First-principles data

Ge2SnF8, neutral antisite Sn on the Ge sublattice in a sheet, 33-atom cell | LDA (remark: doubtful) | valence band maximum below the vacuum level: 7.23 eV
HgZnS2 (Pmn21), (110) surface, 10.6 Å film | GGA-PBEsol | E_surf: 0.57 J/m²
In2AlAs3 (P1, #1), Ga incorporated on the In sublattice (site 1 of 4), 1 in 12 | HSE | substitution energy: -0.22 eV
rutile NiF2, In incorporated on the Ni sublattice, 1 in 8 | N12 (remark: doubtful: the moment doesn't fit the electron count, so bands are partly filled on this k-mesh) | total spin magnetic moment of the cell: 1.513 μ_B | maximum atom-resolved spin moment: 1.538 μ_B
WC-type ZrSe (P-6m2, #187), (11-20) facet, 15.9 Å film | LDA (remark: doubtful: it includes the strain energy of another functional's geometry) | E_surf: 1.73 J/m²
NaReO4 (I4_1/a, #88), (001) facet, 11.5 Å film | HSE06@PBE | valence band maximum below the vacuum level: 9.23 eV
InAl6P7 (I-4m2, #119), neutral interstitial In, 28-atom cell | r²SCAN | maximum host-atom displacement Δr_max: 1.711 Å
NbW4 (C2/m, #12), (110) facet, 4.2 Å film | HSE (remark: doubtful: it includes the strain energy of another functional's geometry) | E_surf: 3.70 J/m²
Ta2WSi2 (P4/mbm, #127), (100) facet, 13.1 Å film | HSE | computed energy band gap: 0.00 eV
Au4Zn (R-3m, #166), (10-11) facet, 10.0 Å film | r2SCAN+SOC | electronic density of states near the Fermi level (within about 0.2 eV): 0.311 states/eV per atom
Zn2InSb2 (P-3m1), (11-20) surface, 6.5 Å film | r2SCAN+SOC | computed energy band gap: 0.00 eV
Rh4Al (I4/m, #87), (110) facet, 16.9 Å film | HISS | electronic density of states near the Fermi level (within about 0.2 eV): 0.495 states/eV per atom
CaNi2P4 (Fddd), (010) surface, 6.9 Å film | optPBE-vdW | work function: 4.11 eV
BaCaTe4 (P4/nbm) | MS0 | E_f: -1.25 eV per atom
La3Ir2PtSn3 (P31m, #157) | r²SCAN | electronic density of states near the Fermi level (within about 0.4 eV): 0.451 states/eV per atom
Pb3SSe2 (C2/c), Te substituting for S, 1 in 6 | HSE | computed largest spacing between adjacent energy levels near the Fermi level: 0.856 eV | computed HOMO-LUMO gap: 0.856 eV
PtPd3Te8 (P-3m1, #164), (10-10) facet, 10.5 Å film | r²SCAN | E_surf: 0.41 J/m²
BaHOBr (Pnma), (010) surface, 10.8 Å film | LDA (remark: doubtful: it includes the strain energy of another functional's geometry) | E_surf: 0.42 J/m²
RbAlPH (P63mc), (11-20) surface, 5.9 Å film | HLE17 | valence band maximum below the vacuum level: 4.26 eV
Ti3TaNb, film with its surfaces parallel to the (110) planes, about 10 Å thick (on the ordered crystal's own axes), with Hf for the outermost Nb | optB86b-vdW | electronic density of states near the Fermi level (within about 0.2 eV): 1.614 states/eV per atom
Ba2TiO4 (P21/c), Er substituting for Ti, 1 in 4 | MVS | computed HOMO-LUMO gap: 0.155 eV
Sr2Au3Zn4Sn (P-4m2, #115), neutral Au vacancy (4-fold site), 30-atom cell | r²SCAN | electronic density of states near the Fermi level (within about 0.4 eV): 0.412 states/eV per atom
Cu6Zn (R-3), (10-11) surface, 8.5 Å film | HSE | electronic density of states near the Fermi level (within about 0.2 eV): 0.269 states/eV per atom
HfPt4Se9Te (P3m1, #156), neutral antisite Te on the Se sublattice (site 4 of 9), 45-atom cell, from the pure elements | BEEF-vdW (remark: doubtful: it includes the strain energy of another functional's geometry) | defect formation energy: 0.25 eV
C40 CrSi2 (P6222), Au substituting for Si, 1 in 18 | r²SCAN | lattice parameter along the a axis: 4.435 Å | length of lattice vector c: 6.318 Å | average bond length at the dopant site (10 nearest neighbors): 2.581 Å | relative variation of the volume per atom: 3.247 %
gamma-TiAl (P4/mmm), As substituting for Al, 12.5% As | PBEsol+DMFT | long-time d-shell moment in the paramagnet (maximum over sites): 0.209 μ_B | highest instantaneous on-site magnetic moment of the d electrons: 1.648 μ_B
Sc3GeTe2 (C2/c, #15), (010) facet, 12.0 Å film | GGA-PBEsol | work function: 3.68 eV
CsLiI2 (P4/nmm, #129) | r2SCAN+rVV10 | electron effective mass: 0.34 m_e
La2Mn2CGe2 (C2/m) | MACE-MPA-0 (machine-learned potential) | volume: 19.1 A^3/atom
ScAgTe2O8 (Cmmm), (010) surface, 3.6 Å film | r²SCAN | valence band maximum below the vacuum level: 5.61 eV
CoNiCuAl3 (P4mm, #99), (110) facet, 8.1 Å film | HSE (remark: doubtful: it includes the strain energy of another functional's geometry) | E_surf: 1.64 J/m²
MnSnSe4 (P-1, #2) | HSE | electronic density of states near the Fermi level (within about 0.4 eV): 0.138 states/eV per atom | spin polarization near EF: 69.62 % | maximum atom-resolved spin moment: 3.816 μ_B